First-principles data

Task: estimate the r²SCAN result for GaLaYZn in F$\bar{4}$3m, cubic.
Answer: electrical resistivity at 300 K 53.3 μΩ cm

Task: estimate the DD-r²SCANH result for Cd$_{2}$Mg$_{2}$STe$_{3}$ in Cm, monoclinic (-3.6% biaxial strain in the (001) plane, other dimensions held).
Answer: calculated minimum direct band gap 2.687 eV

Q: What does r²SCAN give for Sr2Rh in Fm-3m?
A: The average Fermi velocity is 3.345 10⁵ m/s, the directionally averaged bare plasma frequency is 3.276 eV and the mean ρ$_{0}$ × λ over crystal directions is 16.69 10⁻¹⁶ Ω m².

Task: estimate the r²SCAN result for Sr4TeSe3 in R-3m.
Answer: minimum optical phonon frequency ω$_{min}$ at the Γ point (imaginary modes negative) 56.82 cm^-1, mean clamped-ion dielectric constant 4.889, static refractive index n(0) averaged over directions 2.211 and birefringence (n$_{e}$ − n$_{o}$) -0.007

Q: What does r²SCAN+SOC give for GaInNSb in P4/nmm, tetragonal?
A: The formation energy is 0.39 eV/atom.

Task: estimate the HSE06 result for IrPt$_{2}$Sn in P4/mmm, tetragonal.
Answer: atomic volume 15.8 Å³ per atom

Task: estimate the MACE-MPA-0 (machine-learned potential) result for As$_{2}$La$_{2}$O$_{2}$PdZn in P$\bar{4}$m2, tetragonal (+0.8% uniaxial strain along [100]).
Answer: atomic volume 18.5 Å³ per atom

Q: What does HSEsol give for O$_{12}$V$_{6}$W in R$\bar{3}$, rhombohedral?
A: The maximum atom-resolved spin moment is 1.637 Bohr magnetons.

Q: What does r²SCAN give for MgPd$_{2}$Pt in P4/mmm, tetragonal (remark: doubtful)?
A: The average Fermi velocity is 3.645 10⁵ m/s.

Task: estimate the HSE06 result for PbSeSnTe in P2$_{1}$/m, monoclinic.
Answer: formation energy -0.43 eV/atom

Task: estimate the r²SCAN result for BrPZn$_{2}$ in I$\bar{4}$2d, tetragonal (-0.5% uniaxial strain along [001]).
Answer: minimum optical phonon frequency ω$_{min}$ at the Γ point (imaginary modes negative) 42.85 cm^-1, mean clamped-ion dielectric constant 5.822, static refractive index n(0) averaged over directions 2.413 and birefringence (n$_{e}$ − n$_{o}$) 0.036

Q: What does r²SCAN give for AgInMg$_{2}$Se$_{4}$ in I$\bar{4}$2m, tetragonal (at 2 GPa)?
A: The ΔV/V$_{0}$ is -3.629 %.